compound & case & functional & remark & net growth per cycle (GPC) of Ru at 200 °C [atoms/nm²] & net growth per cycle (GPC) of Ru at 300 °C [atoms/nm²] & net growth per cycle (GPC) of Ru at 400 °C [atoms/nm²] \\
\hline
thermal ALD of Ru on Ru(0001) from Ru(chd)(CO)3, then O3, then H2 & doses: 10 Pa for 2 s then 100 Pa for 10 s then 100 Pa for 10 s, with 5 s purges, chd: 1,3-cyclohexadiene & a mean-field microkinetic model on r2SCAN+rVV10//rev-vdW-DF2 (worse than guessing on published processes) & this model missed its lab check; the model has no sink for the precursor's carbon, so any that stays limits growth; unlimited, CVD-like growth from an endless supply of gas, with solid C favoured & 190 & 25000 & 120000 \\